Simulation summary

MoSn4S10 (C2/m), sheet, 1 layer / r²SCAN+rVV10 / magnetic moment per atom 0.13 μB/atom
MgMnRhPt (F$\bar{4}$3m) / TASK / magnetic moment per atom 1.19 μB/atom
NpAl$_{4}$ (Imma), (100)-oriented surface, 6.6 Å thin film / PBEsol (remark: not the ground state; doubtful) / magnetic moment per atom 0.85 μB/atom
Co$_{2}$SnGe (P2$_{1}$/c), (001)-oriented surface, 5.4 Å thin film / r2SCAN / magnetic moment per atom 0.75 μB/atom
Co$_{2}$Pt$_{3}$Cu (P4/mmm), (101)-oriented surface, 5.2 Å thin film / PBEsol / magnetic moment per atom 0.83 μB/atom
TiAu$_{2}$Al (P4/mmm) / PBEsol / magnetic moment per atom 0.20 μB/atom
Ni$_{3}$Cu$_{4}$ (C2/m) / r²SCAN+rVV10 / magnetic moment per atom 0.18 μB/atom
RbKMnF$_{6}$ (F$\bar{4}$3m) / PBEsol / magnetic moment per atom 0.33 μB/atom
YIr$_{2}$O$_{6}$, (11$\bar{2}$0)-oriented film, thickness t ≈ 10 Å (ordered-cell indices) / PBEsol (remark: not the ground state) / magnetic moment per atom 0.00 μB/atom
La$_{3}$Cu$_{2}$Sn$_{2}$ (Immm), (100)-oriented surface, 8.8 Å thin film / r²SCAN+D3(BJ)-ATM / magnetic moment per atom 0.16 μB/atom
LiFeSn2O6 (C2/c), (001) surface, 11.0 Å film / HSE06 (remark: not the ground state) / magnetic moment per atom 0.50 μB/atom
Ta$_{2}$CoAl$_{3}$ (P6$_{3}$/mmc), (10$\bar{1}$0)-oriented surface, 4.4 Å thin film / HSE06 / magnetic moment per atom 0.14 μB/atom
V$_{3}$NbCo$_{2}$ (P4/mmm) / r2SCAN / magnetic moment per atom 0.58 μB/atom
BaFeSi$_{3}$, (100)-oriented film, thickness t ≈ 8 Å (ordered-cell indices) / PBEsol / magnetic moment per atom 0.22 μB/atom
H2CoO2 (P-3m1), sheet, 4 layers / LDA / magnetic moment per atom 0.60 μB/atom
Cu$_{2}$Ru$_{3}$O$_{8}$ (C2/m) / r²SCAN+rVV10 / magnetic moment per atom 0.15 μB/atom
Ti$_{2}$WRh, (110)-oriented film, thickness ≈ 9 Å, Cr substituted for the outermost Ti / PBEsol / magnetic moment per atom 0.30 μB/atom
CsVSSe$_{2}$ (P$\bar{1}$), (100)-oriented surface, 10.9 Å thin film / r²SCAN+rVV10 / magnetic moment per atom 0.20 μB/atom
TaTi$_{2}$O$_{6}$ (P$\bar{3}$1m), (11$\bar{2}$0)-oriented surface, 7.4 Å thin film / r2SCAN / magnetic moment per atom 0.11 μB/atom
NiAu, (001) film, about 14 Å thick, with Pd for the outermost Au / r2SCAN / magnetic moment per atom 0.46 μB/atom
CoPd$_{2}$Ni (R3m) / PBEsol / magnetic moment per atom 0.77 μB/atom
W$_{2}$VSnS$_{8}$ (Imm2) / rVV10 / magnetic moment per atom 0.09 μB/atom
iron(II) selenate (FeSeO$_{4}$) (Pmn2$_{1}$), (100)-oriented surface, 11.9 Å thin film / HSE06 (remark: not the ground state) / magnetic moment per atom 0.67 μB/atom
MnFe3PtPd, (110) film, about 8 Å thick (on the ordered crystal's own axes) / HSE06 / magnetic moment per atom 2.38 μB/atom
Rb2TiF5 (Immm), (010) surface, 12.6 Å film / PBEsol / magnetic moment per atom 0.12 μB/atom
CuO$_{2}$Br (R$\bar{3}$m), (11$\bar{2}$0)-oriented surface, 7.9 Å thin film / HISS / magnetic moment per atom 0.30 μB/atom
monoclinic VPtSe₄ (C2/m, monoclinic), atomically thin sheet, 1L nanosheet / rVV10 / magnetic moment per atom 0.16 μB/atom
Li$_{3}$Ce$_{2}$C$_{4}$O$_{12}$F (P6$_{3}$/mmc) / HSE06 / magnetic moment per atom 0.09 μB/atom
CaMn$_{2}$NP, (100)-oriented film, thickness t ≈ 7 Å (ordered-cell indices), Zn substitution at the outermost Mn sites / r2SCAN / magnetic moment per atom 0.53 μB/atom
Li3CoO (R-3m) / vdW-DF2 / magnetic moment per atom 0.40 μB/atom
Co$_{5}$Pt$_{4}$ (I4/mmm), (110)-oriented surface, 11.1 Å thin film / r2SCAN / magnetic moment per atom 1.31 μB/atom
La$_{3}$CrAl$_{3}$Ge$_{2}$ (P$\bar{6}$2m), (10$\bar{1}$0)-oriented surface, 6.2 Å thin film / PBEsol / magnetic moment per atom 0.38 μB/atom